Simulation summary

PET-MAD-S 1.6 (machine-learned potential) run on tetragonal Bi4KRb (I-4m2) (remark: doubtful) finished: energy relative to the composition-weighted average of KBi2 and RbBi2 in their Fd-3m forms = 1.789 meV/atom